Calculated properties

When triclinic CuMgV2O6 (copper magnesium vanadium oxide) (space group No. 1) is calculated with r2SCAN+U, the net magnetic moment is 0.10 μB per atom.
When hexagonal Th-Co-Sn compound ThCoSn (space group No. 189) is calculated with PBEsol, the net magnetic moment is 0.00 μB per atom.
We ran r²SCAN on tetragonal La-Co compound LaCo2 (space group No. 141) and found that its net magnetic moment is 0.78 μB per atom.
We ran r2SCAN+U on rhombohedral In3MoO6 (indium molybdenum oxide) (space group No. 146) and found that its net magnetic moment is 0.00 μB per atom.